DFT results

interstitial carbon near the interfaces of SiO₂ with the two polar faces of 4H-SiC (model 3), 0.9 Å into the amorphous SiO2 from interface 1, the Si face, (0001), of 4H-SiC against SiO2, bonded to 1 C + 1 H at charge +2, bonded to 1 C + 1 H + 1 Si at charge -2
functional: TASK
remark: one site in one model; the defect moves or rebonds away from this site; the same calculation in HSE06 missed its lab check
transition level above valence band of 4H-SiC (+2/+1): 0.03 eV
transition level above valence band of 4H-SiC (+1/0): 0.34 eV